Calculated properties

At the r2SCAN level, C on N's site next to Zn on Al's site in wurtzite AlN (P63mc) (remark: C_N–Zn_Al(+3) has rearranged away from the named sites) shows a transition level (3+/0) above Ev of 0.40 eV.